First-principles data

According to r2SCAN+rVV10, Li2Ga3AlAs2Te4 (space group Cm, No. 8) has a shear modulus of 17 GPa and a tensile modulus of 45 GPa.

According to r2SCAN, Co2Al4O9 (space group C2/m, No. 12) has a shear modulus of 108 GPa and a tensile modulus of 276 GPa.

At the r2SCAN level, Ba2Ti3Nb5O12 (space group P4mm, No. 99) shows a shear modulus of 109 GPa and a tensile modulus of 275 GPa.

At the PBEsol level, Ni4Be3Si2 (space group R-3m, No. 166) shows a shear modulus of 83 GPa and a tensile modulus of 216 GPa.

At the r2SCAN+U level, Ca5La3Cu8O16 (space group P4/mmm) shows a shear modulus of 62 GPa and a tensile modulus of 162 GPa.

According to r2SCAN, BaSr2Ge3O9 (space group P-1, No. 2) has a shear modulus of 35 GPa and a tensile modulus of 90 GPa.

At the PBEsol level, MoTc2Si (space group P4/mmm, No. 123) shows a shear modulus of 97 GPa and a tensile modulus of 262 GPa.

According to r2SCAN, BeCo2O4 (space group Pnma, No. 62) has a shear modulus of 153 GPa and a tensile modulus of 382 GPa.

At the r2SCAN level, ThPt15In2Sn2 (space group R-3m, No. 166) shows a shear modulus of 62 GPa and a tensile modulus of 170 GPa.

At the r2SCAN level, PtGe2 (space group Pnnm) shows a shear modulus of 59 GPa and a tensile modulus of 154 GPa.

According to r2SCAN, K2BaSnSeS3 (space group Cc, No. 9) has a shear modulus of 10 GPa and a tensile modulus of 26 GPa.

According to r2SCAN, GeNb9O9Cl20F (space group Cm, No. 8) has a shear modulus of 15 GPa and a tensile modulus of 36 GPa.

According to r2SCAN, Sr3Ti3O8 (space group Pmma, No. 51) has a shear modulus of 100 GPa and a tensile modulus of 249 GPa.

At the r2SCAN level, SrCoN (space group P4/mmm, No. 123) shows a shear modulus of 51 GPa and a tensile modulus of 129 GPa.

According to r2SCAN, TaNb2Sn (space group P4/mmm, No. 123) has a shear modulus of 76 GPa and a tensile modulus of 200 GPa.

According to PBEsol, NaPt3O6 (space group Cmmm, No. 65) has a shear modulus of 69 GPa and a tensile modulus of 184 GPa.

At the r2SCAN level, LiSc2O3 (space group C2/m) shows a shear modulus of 74 GPa and a tensile modulus of 186 GPa.

At the r2SCAN level, AlSi (space group P-1, No. 2) shows a shear modulus of 48 GPa and a tensile modulus of 117 GPa.

At the r2SCAN+rVV10 level, Cs3TaTe4 (space group Pnma, No. 62) shows a shear modulus of 6 GPa and a tensile modulus of 15 GPa.

At the r2SCAN level, Cu4Au7Ge (space group P4/mmm, No. 123) shows a shear modulus of 22 GPa and a tensile modulus of 62 GPa.

At the r2SCAN level, DyMg4Cd3 (space group R-3m, No. 166) shows a shear modulus of 26 GPa and a tensile modulus of 67 GPa.

According to r2SCAN, CaAlSiH (space group P3m1, No. 156) has a shear modulus of 43 GPa and a tensile modulus of 103 GPa.

At the r2SCAN+rVV10 level, Cs4In2BiSb3 (space group Cmcm, No. 63) shows a shear modulus of 8 GPa and a tensile modulus of 21 GPa.

At the r2SCAN level, Al3Ge2Sb2 (space group R3, No. 146) shows a shear modulus of 20 GPa and a tensile modulus of 54 GPa.

According to r2SCAN, Al2GeAs (space group P-4m2) has a shear modulus of 29 GPa and a tensile modulus of 77 GPa.

At the PBEsol level, A15 Nb3Bi shows a shear modulus of 73 GPa and a tensile modulus of 192 GPa.

According to r2SCAN, Li3Cd2SiAs (space group P-4m2, No. 115) has a shear modulus of 36 GPa and a tensile modulus of 87 GPa.

At the r2SCAN+rVV10 level, Cd(NH3)2Cl2 (space group Cmm2, No. 35) shows a shear modulus of 11 GPa and a tensile modulus of 29 GPa.

At the r2SCAN+rVV10 level, Na2TiSe3 (space group C2/m, No. 12) shows a shear modulus of 27 GPa and a tensile modulus of 67 GPa.

At the r2SCAN+rVV10 level, Mg2ZnAs2 (space group Fdd2, No. 43) shows a shear modulus of 28 GPa and a tensile modulus of 70 GPa.

At the r2SCAN level, LuYN2 (space group R-3m, No. 166) shows a shear modulus of 141 GPa and a tensile modulus of 333 GPa.

According to r2SCAN, CuAlGeSiN4 (space group Pc, No. 7) has a shear modulus of 117 GPa and a tensile modulus of 297 GPa.